S segregant at the Σ3 (112)[1-10] STGB in bcc Mo, one solute per 0.73 nm² of boundary area | DFT (PBEsol) (remark: the same calculation in r2SCAN missed its lab check) | segregation energy from a substitutional site in bulk Mo (negative if bound) (most stable site): -0.53 eV